DFT results

[r2SCAN] monoclinic In6ZnAu10 (space group C2/m): ΔHf = -0.16 eV/atom
[r²SCAN+rVV10 shifted to the HSE06 gap] rhombohedral SnBi6Se10 (space group R-3m): calculated absorption onset relative to the band gap = 0.42 eV, photon energy hν at the 10 per micron onset of direct absorption = 1.61 eV, direct absorption coefficient at 589 nm = 29 per μm, theoretical maximum power conversion efficiency of a 0.5 μm thick solar cell from direct absorption = 19.0 %
[r²SCAN+rVV10] C16H20CoMo6N6O22 (space group P-1): dNN(O–H) = 0.97 Å, dNN(N–H) = 1.02 Å, dNN(C–H) = 1.08 Å, dNN(C–N) = 1.34 Å, minimum N–N interatomic distance = 1.34 Å, minimum C–C interatomic distance = 1.37 Å
[r2SCAN] theta-Al2O3: bulk modulus B0 = 205 GPa; vs observed: Al2O3 (phase not stated): bulk modulus = 252 GPa (300 K, isothermal)